Simulation summary

[DFT (r2SCAN)] TaNiO4 in I41md, No. 109: site magnetic moment (max.) = 0.97 μ_B, magnetization = 0.18 T, energy change from FM to the most stable non-FM ordering = 28 meV per magnetic atom
[DFT (r2SCAN)] W5Si3N in P63/mcm, No. 193: current spin polarization P (majority minus minority) = 0.00 %, minimum directional plasma frequency = 3.21 eV, highest Drude plasma frequency along any direction = 4.41 eV, resistivity–mean free path product = 13.5 10⁻¹⁶ Ω m², (ρλ)_min (best transport axis) = 10.2 10⁻¹⁶ Ω m², resistivity times electron mean free path along the axis where the product is largest = 16.1 10⁻¹⁶ Ω m²